## MoFe2Pt3 [P4/mmm], (110) surface, 5.7 Å film
EAM (force field) results
surface energy: 2.47 J/m2

## Ir3PtAl4 [P4/mmm, No. 123], (110) face, d_slab = 8.2 Å
r²SCAN+SOC results
remark: doubtful: it includes the strain energy of another functional's geometry
surface energy: 2.16 J/m2

## Zr2WVC4 [R3m, No. 160], (11-20) face, d_slab = 7.9 Å
r²SCAN results
surface energy: 2.81 J/m2

## LaScRhSi2 [I-4m2, No. 119], (100) face, d_slab = 4.2 Å
GGA-PBEsol results
surface energy: 1.43 J/m2

## LaTi2Rh2 [I4/mmm, No. 139], (100) face, d_slab = 4.3 Å
GGA-PBEsol results
surface energy: 1.68 J/m2

## CoGa2Al6 [P-62m, No. 189], (10-10) face, d_slab = 5.9 Å
HSE results
remark: doubtful: it includes the strain energy of another functional's geometry
surface energy: 0.99 J/m2

## Ba3MnSb2O6 [P-3m1, No. 164], (10-10) face, d_slab = 15.0 Å
DFT-LDA results
remark: doubtful: it includes the strain energy of another functional's geometry
surface energy: 0.79 J/m2

## SrMgZnGe2 [I-4m2, No. 119], (100) face, d_slab = 8.8 Å
GGA-PBEsol results
surface energy: 0.89 J/m2

## GdVO4 [I41/a], (001) surface, 8.5 Å film
r²SCAN results
surface energy: 0.83 J/m2

## V8Mo3 [C2/m, No. 12], (001) face, d_slab = 11.3 Å
GGA-PBEsol results
surface energy: 3.21 J/m2

## AgHg2InS4 [Cm, No. 8], (010) face, d_slab = 6.2 Å
r²SCAN+D3(BJ)+SOC results
remark: doubtful: it includes the strain energy of another functional's geometry
surface energy: 0.38 J/m2

## Y2Ir3Ga [P63/mmc], (10-10) surface, 9.5 Å film
GGA-PBEsol results
surface energy: 2.11 J/m2

## Tl4InBr5 [I4/m, No. 87], (100) face, d_slab = 20.7 Å
PET-MAD-S 1.6 (machine-learned potential) results
surface energy: 0.11 J/m2

## LaPd2Sn2 [C2/m, No. 12], (010) face, d_slab = 13.6 Å
PET-OMat-S (machine-learned potential) results
surface energy: 1.02 J/m2

## Ta5Mo4Ni [P4/mmm], (101) surface, 9.4 Å film
GGA-PBEsol results
surface energy: 3.43 J/m2

## LaRhPdP2 [P4/nmm, No. 129], (100) face, d_slab = 4.2 Å
GGA-PBEsol results
surface energy: 1.34 J/m2

## TiPdP [Pnma, No. 62], (001) face, d_slab = 10.9 Å
HSE12s results
remark: doubtful: it includes the strain energy of another functional's geometry
surface energy: 1.78 J/m2

## L12 UIr3, (111) face, d_slab = 6.9 Å
r²SCAN results
surface energy: 2.27 J/m2

## Li2YO6I [R-3, No. 148], (11-20) face, d_slab = 10.3 Å
r²SCAN results
surface energy: 1.47 J/m2

## Ti4CuSi4 [C2/m], (010) surface, 3.6 Å film
SG4 results
remark: doubtful: it includes the strain energy of another functional's geometry
surface energy: 2.56 J/m2

## Cu2Sb3 [R-3c, No. 167], (10-11) face, d_slab = 14.0 Å
HISS results
remark: doubtful: it includes the strain energy of another functional's geometry
surface energy: 0.47 J/m2

## Ag2In2Sn [P4/mbm, No. 127], (100) face, d_slab = 4.1 Å
r²SCAN results
remark: doubtful: it includes the strain energy of another functional's geometry
surface energy: 0.61 J/m2

## CsRhSe2 [R3m, No. 160], (11-20) face, d_slab = 5.8 Å
GGA-PBEsol results
surface energy: 0.54 J/m2

## Ag8As [I4/mmm, No. 139], (100) face, d_slab = 13.0 Å
r²SCAN results
surface energy: 1.01 J/m2

## WRu2 [I41/amd, No. 141], (001) face, d_slab = 17.6 Å
rev-vdW-DF2 results
remark: doubtful: it includes the strain energy of another functional's geometry
surface energy: 3.53 J/m2

## Ti3Ge2 [P4/mbm], (100) surface, 10.1 Å film
GGA-PBEsol results
surface energy: 2.48 J/m2

## K2TlBr3 [Immm, No. 71], (001) face, d_slab = 20.9 Å
MACE-MPA-0 (machine-learned potential) results
surface energy: 0.23 J/m2

## GaBN2 [P3m1, No. 156], (11-20) face, d_slab = 4.3 Å
GGA-PBEsol results
surface energy: 1.20 J/m2

## InGa2As2Sb [I-4m2, No. 119], (100) face, d_slab = 8.4 Å
r²SCAN results
surface energy: 0.58 J/m2

## GdNiAl [P-62m, No. 189], (10-10) face, d_slab = 5.9 Å
GGA-PBEsol results
surface energy: 1.54 J/m2

## YRh2B2C [I4/mmm, No. 139], (100) face, d_slab = 5.6 Å
r²SCAN results
surface energy: 2.11 J/m2

## RhNiCuGa [F-43m, No. 216], (110) face, d_slab = 8.2 Å
GGA-PBEsol results
surface energy: 1.96 J/m2